Simulation summary

1. NpF3 in P6_3/m: DFT-PBEsol volume 15.5 Å³ per atom
2. PtFeHf2Sb2 in I-42d, -2.4% biaxial strain in the (001) plane: DFT-r2SCAN volume 19.3 Å³ per atom